In experiments on SiO2 (amorphous), the ionisation energy is 9.4 eV. Calculations on a (010)-oriented surface of SiO2 (silica) (space group No. 33) (film thickness 14.2 Å) with PBE yield an E_vac − E_VBM of 8.0 eV. With PET-MAD-S 1.6+D3(BJ) (machine-learned potential), we obtain for a phosphorus-for-tellurium substitution (site 4 of 6) in BiSb3Te6 (space group No. 8) (substitution level 1/18) a substitution energy E_sub of 0.9 eV. Calculations on a (100)-oriented surface of VNbO4 (space group No. 44) (film thickness 6.0 Å) with PBEsol yield a near-Fermi-level density of states (DOS, window half-width ≈ 0.2 eV) of 0.352 states/eV per atom, a spin polarization around the Fermi energy of 98.31 % and a maximum spin magnetic moment on a single atom of 1.589 μ_B. With PBEsol, we obtain for a sheet of Bi4Sb2Te3S6 an E_vac − E_VBM of 5.6 eV. With PBEsol, we obtain for RbPb2AsBr2 (space group No. 187) a min. optical phonon freq. at Γ (imag. as negative) of 39.63 cm⁻¹. Calculations on a (111)-oriented surface of antifluorite sodium sulfide (space group No. 225) (film thickness 15.1 Å) with HSE03 yield an E_vac − E_CBM of 1.4 eV. Calculations on a sheet of TaRhS4 with RPBE yield an E_vac − E_VBM of 5.8 eV. With PET-OMat-S+D3(BJ) (machine-learned potential), we obtain for Sn2PtS4Se2 (space group No. 156) a bulk modulus B_0 of 45 GPa.